DFT results

| crystal | system | functional | average length of bonds to Hf [Å] |
|---|---|---|---|
| polar orthorhombic (Pca21) Hf₀.₅Zr₀.₅O₂ | (011) film at 0% biaxial strain, one quasi-random Hf16Zr16O64 cell | r2SCAN+rVV10 | 2.133 |